Calculated properties

| Formula | Space group | Functional | Result | measured |
|---|---|---|---|---|
| C12H13Br2OP | #9 | r2SCAN+rVV10 shifted to the HSE06 gap | long-wavelength refractive index 1.79; high-frequency dielectric constant 3.22; n(589 nm) 1.84; optical birefringence (λ → ∞) 0.133; birefringence value (Δn) at λ = 589 nm 0.136; Abbe number Vd 24 | - |
| V2CdCs2O6Cl2 | #8 | r2SCAN shifted to the HSE06 gap | long-wavelength refractive index 1.84; high-frequency dielectric constant 3.37; n(589 nm) 1.88; optical birefringence (λ → ∞) 0.082; birefringence value (Δn) at λ = 589 nm 0.084; Abbe number Vd 26 | - |
| MoInCa2O6 | #12 | r2SCAN+U shifted to the HSE06 gap | long-wavelength refractive index 2.17; high-frequency dielectric constant 4.71; n(589 nm) 2.26; optical birefringence (λ → ∞) 0.125; birefringence value (Δn) at λ = 589 nm 0.159; direct absorption onset at α = 1 μm⁻¹ 3.32 eV | - |
| VSnSrF6 | #163 | r2SCAN+U shifted to the HSE06 gap | long-wavelength refractive index 1.66; high-frequency dielectric constant 2.76; n(589 nm) 1.71; optical birefringence (λ → ∞) 0.013; birefringence value (Δn) at λ = 589 nm 0.014; direct absorption onset at α = 1 μm⁻¹ 2.57 eV | - |
| CrRbTe2 | #160 | r2SCAN+rVV10 shifted to the HSE06 gap | long-wavelength refractive index 2.97; high-frequency dielectric constant 8.81; n(589 nm) 3.21; optical birefringence (λ → ∞) 0.390; birefringence value (Δn) at λ = 589 nm 0.313; direct absorption onset at α = 1 μm⁻¹ 1.50 eV | - |
| BiPb2RbCl8 | #10 | r2SCAN+rVV10 shifted to the HSE06 gap | long-wavelength refractive index 1.96; high-frequency dielectric constant 3.83; n(589 nm) 2.03; optical birefringence (λ → ∞) 0.070; birefringence value (Δn) at λ = 589 nm 0.082; Abbe number Vd 17 | - |
| NiC8H12S4 | #2 | r2SCAN+rVV10 shifted to the HSE06 gap | long-wavelength refractive index 2.80; high-frequency dielectric constant 7.85; optical birefringence (λ → ∞) 2.039; birefringence value (Δn) at λ = 589 nm 2.237; direct absorption onset at α = 1 μm⁻¹ 0.64 eV; calculated absorption onset relative to the band gap 0.00 eV | - |
| Mg3Si2O9H4 | #157 | r2SCAN+rVV10 shifted to the HSE06 gap | long-wavelength refractive index 1.54; high-frequency dielectric constant 2.38; n(589 nm) 1.55; optical birefringence (λ → ∞) 0.029; birefringence value (Δn) at λ = 589 nm 0.029; Abbe number Vd 82 | size of the birefringence 0.008 (lizardite, at 589 nm); Mg3Si2O9H4 (antigorite): refractive index 1.57 (single crystal, at 589 nm, mean refractive index) |
| CdRb2Br4 | #11 | r2SCAN+rVV10 shifted to the HSE06 gap | long-wavelength refractive index 1.72; high-frequency dielectric constant 2.95; n(589 nm) 1.75; optical birefringence (λ → ∞) 0.021; birefringence value (Δn) at λ = 589 nm 0.022; Abbe number Vd 30 | - |
| IrSBr | #59 | r2SCAN+rVV10 shifted to the HSE06 gap | long-wavelength refractive index 3.44; high-frequency dielectric constant 11.8; n(589 nm) 3.93; optical birefringence (λ → ∞) 1.928; birefringence value (Δn) at λ = 589 nm 3.044; direct absorption onset at α = 1 μm⁻¹ 1.15 eV | - |
| SiSeBr | #10 | r2SCAN+rVV10 shifted to the HSE06 gap | long-wavelength refractive index 2.19; high-frequency dielectric constant 4.78; n(589 nm) 2.29; optical birefringence (λ → ∞) 0.263; birefringence value (Δn) at λ = 589 nm 0.303; Abbe number Vd 16 | - |
| MnZrS3 | P21/m | r2SCAN shifted to the HSE06 gap | long-wavelength refractive index 3.11; high-frequency dielectric constant 9.68; n(589 nm) 3.64; optical birefringence (λ → ∞) 0.125; birefringence value (Δn) at λ = 589 nm 0.184; direct absorption onset at α = 1 μm⁻¹ 1.56 eV | - |
| RhAgSe2 | #12 | r2SCAN shifted to the HSE06 gap | long-wavelength refractive index 4.01; high-frequency dielectric constant 16.0; n(589 nm) 4.30; optical birefringence (λ → ∞) 0.293; birefringence value (Δn) at λ = 589 nm 1.615; direct absorption onset at α = 1 μm⁻¹ 1.22 eV | - |
| orthorhombic GaPrO3 | - | r2SCAN shifted to the HSE06 gap | long-wavelength refractive index 2.04; high-frequency dielectric constant 4.18; n(589 nm) 2.08; optical birefringence (λ → ∞) 0.035; birefringence value (Δn) at λ = 589 nm 0.037; Abbe number Vd 45 | - |
| VSb3P6O24 | #146 | r2SCAN+U shifted to the HSE06 gap | long-wavelength refractive index 1.66; high-frequency dielectric constant 2.75; n(589 nm) 1.68; optical birefringence (λ → ∞) 0.015; birefringence value (Δn) at λ = 589 nm 0.018; Abbe number Vd 44 | - |
| minrecordite (CaZnC2O6) | - | r2SCAN shifted to the HSE06 gap | long-wavelength refractive index 1.68; high-frequency dielectric constant 2.84; n(589 nm) 1.70; optical birefringence (λ → ∞) 0.181; birefringence value (Δn) at λ = 589 nm 0.190; Abbe number Vd 63 | refractive index 1.55 (minrecordite, at 589 nm, along c) |